Simulation summary

1. SrPdIn [Pnma, orthorhombic]: vdW-DF-cx (remark: doubtful: it includes the strain energy of another functional's geometry) E_f -0.71 eV atom⁻¹
2. AgCu2PSe4 (100) [I-42m, tetragonal], 14.3 Å thick film: MS0 CBM depth below vacuum 4.27 eV
3. Mg2Hf2Ti (110) [I4/mmm, tetragonal], 4.2 Å thick film: DFT-LDA E_vac − E_F 3.23 eV
4. V5GaAl2, slab model of the (100) surface, ~9 Å thick ({110} of the parent tetragonal lattice), outermost Al replaced by Mg: HSE E_vac − E_F 4.27 eV
5. PtTa2Te3Se3 [Cm, monoclinic]: r²SCAN (remark: doubtful: it includes the strain energy of another functional's geometry) E_f -0.58 eV atom⁻¹
6. Sc3ZnAl3Si2 [P-62m, hexagonal]: MACE-MPA-0 (machine-learned potential) bulk modulus K 96 GPa
7. Na2MoO4 [Fddd], Nb substituting for Mo, 1 in 4: r²SCAN lattice parameter a 6.409 angstrom, b-axis length 10.39 angstrom, lattice parameter c 12.68 angstrom, mean distance between the dopant and its 4 nearest neighbours 1.850 angstrom, change in cell volume per atom 1.045 %
8. Zr3NiCu2Al3 [P31m, trigonal]: r2SCAN+rVV10 electronic DOS in a window of about ±0.4 eV centered on the Fermi energy 0.516 states/eV per atom
9. MgAg3 [C2/m], neutral Ag vacancy (site 1 of 3), 32-atom cell: r²SCAN average outward displacement of the defect's nearest neighbors -0.034 angstrom, maximum displacement of a host atom from its unrelaxed position 0.102 angstrom
10. RuNi8 (101) [I4/mmm, tetragonal], 12.7 Å thick film: HSEsol (remark: doubtful: the cells may be in different spin or electronic states, so their differences needn't come from the stated change) E_vac − E_F 4.53 eV
11. RuAl6Si2 (10-10) [P-62m, hexagonal], 11.7 Å thick film: GGA-PBEsol electronic DOS in a window of about ±0.2 eV centered on the Fermi energy 0.262 states/eV per atom
12. AlTiNbO6 [Cc], Cd substituting for Al, 1 in 4: GGA-PBEsol net magnetic moment of the simulation cell (spin only) 1 μ_B, highest spin magnetic moment among all atomic sites 0.529 μ_B